First-principles data

## A15 PdV3 [Pm-3n], Cd(Pd), 1 of 8 replaced
r2SCAN-L results
remark: doubtful: it includes the strain energy of another functional's geometry
substitution energy: 1.70 eV

## tetragonal Re2Hf13Te10 [I4], distant dopant pair
LDA results
electronic density of states near the Fermi level (within about 0.4 eV): 0.464 states/eV per atom

## tetragonal NbK2Cl6 [P4/mnc], neutral V(Cl) (1-fold site), 36-atom cell, chemical potentials of the pure elements
r2SCAN+D3(BJ)-ATM results
remark: doubtful: it includes the strain energy of another functional's geometry
defect formation energy: 3.34 eV

## Ca2PtPd3Si4 [P-4m2], neutral Ca-on-Pd antisite (4-fold site), 40-atom cell
r²SCAN results
mean radial shift ⟨Δr⟩ of the defect's first neighbours (negative if inward): 0.281 Å
displacement d_max of the most displaced host atom: 0.285 Å

## LuLi2Ag3 [P-3m1]
HSE06 results
calculated band gap E_g: 0.00 eV

## hexagonal SnAu2Ba [P6_3/mmc], Cu(Au), Cu doping level: 25%
vdW-DF-cx results
electronic density of states near the Fermi level (within about 0.4 eV): 0.449 states/eV per atom

## tetragonal RuCaP [P4/nmm], (100) facet, 12.1 Å thick film
HSE06 results
calculated band gap E_g: 0.00 eV

## Ag3InSn2 [Cmcm]
r²SCAN results
electronic density of states near the Fermi level (within about 0.4 eV): 0.324 states/eV per atom

## TaPd6Te [P4/mmm], neutral Te vacancy, 32-atom cell
r²SCAN results
mean radial shift ⟨Δr⟩ of the defect's first neighbours (negative if inward): -0.034 Å
displacement d_max of the most displaced host atom: 0.082 Å

## tetragonal Mn2LaGeSi [I4mm]
PBEsol+DMFT results
calculated band gap E_g: 0.00 eV

## tetragonal Ga2MgTe4 [I-42m], (101) facet, 21.4 Å thick film
optB86b-vdW results
calculated minimum vertical band gap: 0.877 eV

## ReO3-type ZrCaF6, (001) facet, 12.8 Å thick film
r2SCAN+D3(BJ) results
surface energy γ: 0.39 J/m^2

## Bi6SbAs3Se4 [P1]
LDA results
remark: doubtful: it includes the strain energy of another functional's geometry
ΔE_f: -0.12 eV per atom

## triclinic Al5InP2Sb4 [P1], neutral P(Al) (site 5 of 5), 36-site supercell
HSE06 results
calculated largest gap near E_F: 1.096 eV
calculated ε(lowest unoccupied) − ε(highest occupied): 1.096 eV

## chalcopyrite MgSiP2, Hf(Mg), 1 of 10 replaced
r2SCAN+rVV10 results
total magnetization of the cell: 1.926 μB
max. atomic spin moment m_s: 0.736 μB

## Cu6La2Sr, (10-10) thin film, t_film ≈ 13 Å, surface ∥ parent {11-20}_hex, Ag replacing the outermost Cu
r²SCAN results
calculated band gap E_g: 0.00 eV

## monoclinic Sn3TaS2Se6 [P2/m], two-dimensional crystal, 2-layer slab
r2SCAN+D3(BJ)+SOC results
cleavage energy: 0.32 J/m^2

## monoclinic Bi4SeTe5 [C2/m], (010) facet, 6.5 Å thick film
HSE12 results
remark: doubtful: the gap is so narrow that the bands may be crossed or inverted
calculated minimum vertical band gap: 0.433 eV

## rhombohedral Mg2SeI2 [R-3m]
rev-vdW-DF2 results
calculated band gap E_g: 2.53 eV

## monoclinic Pd7Sr3Si2 [C2/m], As(Si), 1 of 6 replaced
HSE06 results
remark: doubtful: it includes the strain energy of another functional's geometry
substitution energy: 0.48 eV

## tetragonal AlCo2Mo [P4/mmm], (110) facet, 9.5 Å thick film
r²SCAN results
surface energy γ: 2.90 J/m^2

## tetragonal Mg4CaBa5 [P4/mmm], (101) facet, 16.7 Å thick film
PBEsol results
WF: 2.73 eV

## orthorhombic Al3In3P2As4 [C222], neutral V(Al) (next to 4 As), 24-atom cell, chemical potentials of the pure elements
PBEsol+D3 results
remark: doubtful: it includes the strain energy of another functional's geometry
defect formation energy: 3.76 eV

## monoclinic CdCu2SiS3Te [Cm], P(S) (site 1 of 2), 1 of 12 replaced
r2SCAN+D4 results
substitution energy: 1.40 eV